How well do first-principles methods describe AmI3 (Cmcm)?

Density
- calculated, r²SCAN+rVV10: 6.92 g/cm³
- lab: 6.95 g/cm³ (PuBr3 type)